Simulation summary

With DFT-LDA, we obtain for K2RbBr3 [P1] an energy of mixing ΔE_mix (reference states: RbBr and KBr, both in space group R3m) of 4.846 meV/atom.